Computed values

Lu₂H₃ (P4₂/mcm)
functional: r²SCAN
B0: 85 GPa